Computed values

| Crystal | Symmetry | Functional | Remark | net magnetic moment μ [μB per atom] |
|---|---|---|---|---|
| Bi1 Sc2 Se1 | P6̄m2 | r2SCAN | - | 0.0 |
| Gd5 O12 Y3 | C2/c | r2SCAN | the magnetic order is undecided | 0.0 |
| Li2Mg3Si2 | R3m | r2SCAN+rVV10 | - | 0.0 |
| C1 N1 Th2 | R3̄m | r2SCAN | - | 0.0 |
| Be1 Se4 Zn3 | P4̄3m | r2SCAN | - | 0.0 |
| As2 K2 Pt1 Se6 | P3̄ | r2SCAN+rVV10 | - | 0.0 |
| C54 Ti26 W1 Zr27 | P1̄ | r2SCAN | - | 0.0 |
| Au2 Y1 | I4/mmm | r2SCAN+rVV10 | - | 0.0 |
| Cu1 K1 Te3 Zr1 | Cmcm | r2SCAN+rVV10 | - | 0.0 |
| Ge1 Ir3 Np2 | P6₃/mmc | r2SCAN | - | 0.0 |
| Be35PdO36 | Cm | r2SCAN | - | 0.0 |
| zincospiroffite (Zn₂Te₃O₈) | - | HSE06 | - | 0.0 |
| As1 Ba1 Ge1 Pd2 | I4mm | r2SCAN | - | 0.0 |
| TcIn32As7P24 | P1 | r2SCAN+rVV10 | the magnetic order is undecided | 0.0 |
| Ba3 Fe2 O6 | P2₁/c | r2SCAN | - | 0.0 |
| GeAs2Te4 | R-3m | r2SCAN+D4 | - | 0.0 |
| Al3 As2 Cu1 Se2 | P4̄m2 | HSE06 | - | 0.0 |
| Ga16 Mg8 O1 Se16 Te15 | P1 | HSEsol | - | 0.0 |
| half-Heusler LiMgP | F4̄3m | r2SCAN+rVV10 | - | 0.0 |
| Ca1 F6 Mn2 | P4₂/mnm | r2SCAN+rVV10 | - | 0.0 |
| Na2 O2 | P6̄2m | r2SCAN | - | 0.0 |
| Cr3 O9 Sr4 | P3 | r2SCAN | the magnetic order is undecided | 0.0 |
| F1 O7 Sb3 | Cmmm | r2SCAN | - | 0.0 |
| Ga1 Gd3 O1 | Pm3̄m | r2SCAN+rVV10 | - | 0.0 |